Simulation summary

* the reaction Ti(N(CH3)2)Cl2* → Ti(N(CH3)2)Cl* + Cl* on Si/Ti-terminated C54-TiSi2(131) (axes a < b < c): rev-vdW-DF2 Ti-Cl distance in the transition state (breaking bond) 3.93 Å, magnitude of the transition state's imaginary frequency (rigid slab) 45 cm-1, net Bader charge on the adsorbate in the transition state -0.29 e, zero-point correction to the forward barrier -0.02 eV